Computed values

| compound | system | functional | remark | result |
|---|---|---|---|---|
| BC adsorbed on Ru/Si-terminated CsCl-type RuSi(110) | - | optB88-vdW//rev-vdW-DF2 | the same calculation in rev-vdW-DF2 missed its lab check; the surface itself rearranges | formation energy relative to BH$_3$(g), CH$_4$(g) and H$_2$(g) 1.38 eV |
| N on O's site in amorphous InGaZnO4 of low density (5.24 g/cm³) | at an O site originally bonded to Zn at 2.02 Å, Zn at 2.04 Å, In at 2.22 Å, In at 2.23 Å, Fermi level at the conduction band minimum, against ½N2 and ½O2 | DD-PBE0 | a learned potential made the glass; not checked against measurements, and a related check on crystals missed; one site in one model | formation energy of the defect in the -1 charge state 3.09 eV |